1. Ga4NP2As (010) surface [Cm, #8], 7.4 Å thick: HSE12 calculated energy band gap 2.57 eV
2. Ti2F3Br3 [Amm2, #38]: HSE06+D3 calculated energy band gap 1.80 eV
3. ZrVCu2Ga4 [P4mm, #99]: r²SCAN+D3(BJ)-ATM calculated energy band gap 0.00 eV
4. Cs2MnF2Cl4 (100) surface [I4/mmm, #139], 6.9 Å thick: HISS calculated energy band gap 2.67 eV
5. ScNiSn (100) surface [Pnma, #62], 9.9 Å thick: HSE12 calculated energy band gap 0.00 eV
6. MgBi2Te4 [R-3m], sheet, 1 layer: rev-vdW-DF2 calculated energy band gap 1.09 eV
7. AuAsO4 [I-4], (100) surface, 9.0 Å film: HSE06 calculated energy band gap 3.38 eV
8. Rb3Mn2Br7 (001) surface [I4/mmm, #139], 13.6 Å thick: HISS (remark: not the ground state) calculated energy band gap 3.88 eV